DFT results

| Crystal | Symmetry | Theory | PDOS(E_F) of lanthanum 5d orbitals per eV per atom of La | PDOS(E_F) of lanthanum 4f orbitals per eV per atom of La | PDOS(E_F) of copper 3d orbitals per eV per atom of Cu | PDOS(E_F) of gallium 4s orbitals per eV per atom of Ga | PDOS(E_F) of gallium 4p orbitals per eV per atom of Ga |
|---|---|---|---|---|---|---|---|
| La3Cu3Ga2 | Cmcm | DFT-r2SCAN | 1.17 | 0.14 | 0.16 | 0.049 | 1.11 |